Computed values

crystal & system & functional & remark & result \\
\hline
4H-SiC & pair made of a Si monovacancy and a N dopant on a C site (V$_{\mathrm{Si}}$–N$_{\mathrm{C}}$), 4H polytype, charge -1, spin 1, on the hexagonal site of C and the quasi-cubic site of Si, about Cs symmetry, nucleus: Si with 4 C at 1.82 to 1.90 Å, 1.82 Å from the atom with the most spin, mean of 2 alike, the higher in isotropic coupling's size of 2 such & HSE06 & the isotropic part lacks core polarization & Si-29 contact hyperfine constant 14.6 MHz; A$_{dip}$(²⁹Si) (A∥ = A$_{iso}$ + 2A_dip) -0.30 MHz \\
bare C54-TiSi2(001) & C atom (bonded to 2 H, C and Al, and to Ti of the surface) of intact adsorbed AlEt3, coverage 0.64 per nm² & r²SCAN+rVV10 & the thin slab distorts; the surface is metastable, as it has a lower form & distance from C to its nearest bonded H neighbour 1.10 Å; longest C-H bond distance 1.12 Å; C–C bond length 1.54 Å; interatomic distance between bonded C and Al atoms 2.08 Å; bond length between adsorbate C and surface Ti 2.46 Å; height z (z = 0 at the top heavy atom of the adsorbate-free surface) 2.5 Å \\
clean Ru(0001) surface & C atom (in C13H17HfO; bonded to 3 H and C; C-C 1.49 Å) of reacted Hf(MeCp)2Me(OMe) (split into C13H17HfO (on Ru) and CH3 (on Ru)), coverage = 0.63/nm2 & r²SCAN+rVV10 & other products may be lower & distance from C to its nearest bonded H neighbour 1.09 Å; longest C-H bond distance 1.10 Å; height z (z = 0 at the top heavy atom of the adsorbate-free surface) 3.4 Å \\
single Ru_Si defect 2.5 Å beneath the Si-terminated t-WSi$_{2}$(112) surface & - & rev-vdW-DF2 & this method missed its lab check on pure metals & substitution energy E$_{sub}$ (Ru on the Si site, elemental solid reference states) 1.81 eV; segregation energy E$_{seg}$ with respect to the same type of site at a depth of 4.4 Å (negative if this site is favoured) -0.59 eV \\
reaction Al(Cp)* → Al* + (Cp)* on Al-terminated θ-CuAl2(001) precovered with 10.9 Al per nm² & surface cell area 1.46 nm² & optB88-vdW//rev-vdW-DF2 & the same calculation in rev-vdW-DF2 missed its lab check on clean surfaces' barriers & transition-state energy referenced to the vapor-phase reactant -1.03 eV \\
R3m InGaZnO$_{4}$ with 11.1% of the Zn atoms replaced by Al (1.4×10²¹ cm⁻³) & Ga/Zn layer-ordered crystal, periodic neutral dopants, pristine r2SCAN cell, no SOC & TASK on r²SCAN geometries & the same calculation in HSE06 missed its lab check & ε$_{F}$ − ε$_{v}$ 3.987 eV; upward shift of the absorption onset energy 1.331 eV; optical (conductivity) effective mass of electrons 0.478 m₀; unscreened free-carrier plasma energy 1.98 eV \\
gaseous WClBr2⁺ & triplet, cation of: dibromochlorotungsten & ωB97M-V//ωB97X-D3(BJ) & the singlet is spin-contaminated, so the true gap may differ much; a ground state's spin is unsure & relative electronic energy of the singlet (triplet = 0) 0.04 eV \\
silicon dangling bond with two N neighbors and one O neighbor, near the interface between Si(001) and Si$_{2}$N$_{2}$O & 3.4 Å into the amorphous Si2N2O from interface 2, total charge +1, reaction: Si-H + H on an anion → bare Si + H2 & r2SCAN & one path at one site in one model; the bonds that change differ from those named; the reactants have a lower arrangement; not checked against measurements & ΔE$_{IS}$ relative to a lone neutral dangling bond, H$_{2}$ gas and a hole at E$_{v}$ of Si -0.29 eV \\